{"formula": "Si(100)-(2×1) passivated with one Br per dimer atom (two per dimer)", "case": "etch step (*Si)2(*SiBr)SiBr + Br2(g) → (*Si)2SiBr2 + *SiBr2 (Br2 breaking the Si-Si dimer bond), 1.18 nm² slab cell", "xc": "r2SCAN+rVV10", "remark": "a ligand bridges two atoms, which the equation doesn't show", "difference in zero-point vibrational energy between the product and the separated reactants [eV]": 0.02}